Simulation summary

r2SCAN+rVV10 predicts that orthorhombic Cu2SnSeS2 (Imm2) has an elongation of the equilibrium shape of 1.12, a flatness of the equilibrium shape of 1.09, a share of the equilibrium shape on its main form of face of 43 %, a mean surface energy of the equilibrium shape of 0.505 J/m², a formation energy of a 5 nm particle of -0.312 eV per atom and a sphericity of the equilibrium shape of 0.91.
r2SCAN+rVV10 predicts that tetragonal CuRhSnS4 (P4_122) has a volume of 18 Å³ per atom.
r2SCAN predicts that interstitial Ni in hexagonal GdInO3 has a binding energy of one added Ni atom of -3.32 eV, a volume that one added Ni atom takes up of 10.5 Å³ and a change of the cell's net moment with one Ni atom added of 0.00 μB.
r2SCAN+rVV10 predicts that triclinic RhTe7Se32 (P1) has a density of 4.85 g/cm³, an energy above competing phases of 131 meV/atom, a cohesive energy of 2.65 eV/atom and a states at Fermi level of 0.12 per eV per atom.